1. ScLuAl2O6 (space group P2_1/c, No. 14), at a pressure of 9 GPa: r²SCAN unit-cell edge length a 7.746 angstrom, b-axis lattice constant 5.188 angstrom, lattice parameter c 5.223 angstrom, crystal density 5.886 g/cc, average nearest-neighbor distance 1.844 angstrom, shortest bond length from Al to its first coordination sphere 1.722 angstrom
2. PHF2 (space group P2_12_12_1, No. 19), biaxially strained by -2.25% in the (001) plane: r2SCAN+D3(BJ) unit-cell edge length a 4.170 angstrom, b-axis lattice constant 5.961 angstrom, lattice parameter c 7.554 angstrom, crystal density 2.476 g/cc, average nearest-neighbor distance 1.506 angstrom, shortest bond length from F to its first coordination sphere 1.598 angstrom
3. ordered Mg0.125Cd0.5Zn0.375O (space group Pm, No. 6), -1.2% [001] uniaxial strain: r²SCAN unit-cell edge length a 8.174 angstrom, b-axis lattice constant 3.409 angstrom, lattice parameter c 8.044 angstrom, crystal density 5.936 g/cc, average nearest-neighbor distance 2.026 angstrom, shortest bond length from Zn to its first coordination sphere 1.957 angstrom
4. Ga3P2N (space group Cc, No. 9), -0.8% [010] uniaxial strain: GGA-PBE unit-cell edge length a 6.356 angstrom, b-axis lattice constant 10.93 angstrom, lattice parameter c 6.311 angstrom, crystal density 4.569 g/cc, average nearest-neighbor distance 2.120 angstrom, shortest bond length from P to its first coordination sphere 2.342 angstrom
5. RuNiSnSi (space group Pmn2_1, No. 31), biaxially strained by +2.4% in the (100) plane: GGA-PBE unit-cell edge length a 3.571 angstrom, b-axis lattice constant 6.426 angstrom, lattice parameter c 5.657 angstrom, crystal density 7.843 g/cc, average nearest-neighbor distance 2.417 angstrom, shortest bond length from Ru to its first coordination sphere 2.362 angstrom
6. ordered ZnS0.5Se0.5 (space group P3m1, No. 156): GGA-PBE unit-cell edge length a 3.948 angstrom, lattice parameter c 6.485 angstrom, crystal density 4.587 g/cc, average nearest-neighbor distance 2.392 angstrom, minimum distance from Zn to any other atom 2.360 angstrom
7. CsLaMoO5 (space group P4/nmm), at 3 GPa: GGA-PBEsol unit-cell edge length a 5.799 angstrom, lattice parameter c 8.168 angstrom, crystal density 5.414 g/cc, average nearest-neighbor distance 2.053 angstrom, shortest bond length from Mo to its first coordination sphere 1.753 angstrom, longest Mo–X distance (X = first-shell neighbor) 1.877 angstrom
8. SbNiS3 (space group C2/m, No. 12), at a pressure of 1.5 GPa: rVV10 unit-cell edge length a 6.729 angstrom, b-axis lattice constant 10.69 angstrom, lattice parameter c 6.029 angstrom, crystal density 4.651 g/cc, average nearest-neighbor distance 2.379 angstrom, shortest bond length from S to its first coordination sphere 2.326 angstrom
9. BaMnP2O8 (space group P-3m1): PBE+U unit-cell edge length a 5.150 angstrom, lattice parameter c 7.435 angstrom
10. Fe2PbSb3O8 (space group Ama2, No. 40): PBE+U unit-cell edge length a 6.153 angstrom, b-axis lattice constant 12.22 angstrom, lattice parameter c 12.25 angstrom
11. Nb4CP3 (space group Pmmm, No. 47), at a pressure of 10 GPa: GGA-PBEsol unit-cell edge length a 3.344 angstrom, b-axis lattice constant 4.827 angstrom, lattice parameter c 6.976 angstrom, crystal density 7.028 g/cc, average nearest-neighbor distance 2.332 angstrom, shortest bond length from C to its first coordination sphere 2.200 angstrom
12. CeNiSn (space group P6_3/mmc, No. 194), at a pressure of 1.5 GPa: r²SCAN unit-cell edge length a 4.438 angstrom, lattice parameter c 7.598 angstrom, crystal density 8.137 g/cc, average nearest-neighbor distance 2.771 angstrom, shortest bond length from Sn to its first coordination sphere 2.562 angstrom, longest Sn–X distance (X = first-shell neighbor) 2.562 angstrom
13. CdMnGeO5 (space group C2/c, No. 15): PBE+U unit-cell edge length a 6.703 angstrom, b-axis lattice constant 8.794 angstrom, lattice parameter c 7.168 angstrom, β angle of the conventional unit cell 115.0 degrees
14. Nd2VB2 (space group Pnma): GGA-PBE unit-cell edge length a 6.866 angstrom, b-axis lattice constant 5.431 angstrom, lattice parameter c 10.87 angstrom
15. Na2Fe2O3F2 (space group C2/m, No. 12): PBE+U unit-cell edge length a 11.92 angstrom, b-axis lattice constant 8.278 angstrom, lattice parameter c 5.691 angstrom, β angle of the conventional unit cell 91.50 degrees
16. LaScAl2O6 (space group Imm2): GGA-PBE unit-cell edge length a 5.347 angstrom, b-axis lattice constant 7.487 angstrom, lattice parameter c 5.260 angstrom, crystal density 5.264 g/cc, average nearest-neighbor distance 1.977 angstrom